TaWSb2 [P-4m2], no spin
functional: r2SCAN meta-GGA
volume: 29 Å^3/atom

Ra2GdBiO6 [P4/mmm]
functional: r2SCAN meta-GGA
ΔE_f: -2.5 eV/atom